DFT results

| formula | symmetry | case | theory | remark | result |
|---|---|---|---|---|---|
| h-BN | P63/mmc | Be on B's site, net spin 1 μB at charge 0 and 0 μB at charge -1 | HISS | - | mass-weighted structural difference ΔQ = (Σ mi ΔR_i²)^½ between charge states 0 and -1 0.47 amu^½ Å; maximum atomic displacement between charge states 0 and -1 0.07 Å |
| the aqueous cleavage of the B-O bond of B(OH)F-OSi(OH)3 (a cluster model of borosilicate glass) by HF with HCl | - | 3 further explicit waters, etchant at 1 mol/L, its parts already together, associative path | ωB97M-V/SMD//B3LYP-D4 | this method missed its lab check | Gibbs free energy of association of the separated reactants into the reactant complex at 25 °C 15.0 kJ mol⁻¹; Gibbs energy of activation for TS1 measured from the separated reactants (B-F formation and H transfer, 25 °C) 28.7 kJ mol⁻¹; ΔG of the first intermediate (adduct) vs. separated reactants at 25 °C -2.0 kJ mol⁻¹; ΔG(IM2) relative to isolated reactants (adduct, T = 25 °C) -5.7 kJ mol⁻¹; Gibbs free energy of the product complex relative to the separated reactants at 25 °C -5.9 kJ mol⁻¹ |